Simulation summary

We ran PBEsol on trigonal MgPb3Sn2Te6 (space group P3m1) (remark: doubtful) and found that its average electron effective mass is 0.14 mₑ.
We ran PBEsol on tetragonal VGeO4 (space group I-4) (-3% strain along [001], no Poisson relaxation) (remark: without LO-TO splitting) and found that its highest phonon wavenumber at q = 0 (without LO–TO splitting) is 832 1/cm.
We ran MACE-MPA-0 (machine-learned potential) on ZrTa2AlC2 (space group P63mc) and found that its atomic volume is 13.9 Å³ per atom.
When trigonal Zn6SeS5 (space group P31m) is calculated with HSE06, the computed Eg is 3.23 eV.
When monoclinic GeTiO4 (space group Cc) (lattice parameters set to GeSiO4 values) is calculated with DD-r2SCANH, the computed Eg is 7.95 eV.
We ran r2SCAN+D3(BJ) on trigonal HfSTe (space group P3m1) (remark: without LO-TO splitting) and found that its highest phonon wavenumber at q = 0 (without LO–TO splitting) is 297 1/cm.
We ran HISS on tetragonal SnC (tin carbide) (space group P4_2/mnm) and found that its computed Eg is 2.33 eV.
We ran LDA on Zr3InN (space group Pmmm) and found that its mean density of states in a window of roughly ±0.2 eV centred on EF is 0.688 states/eV per atom.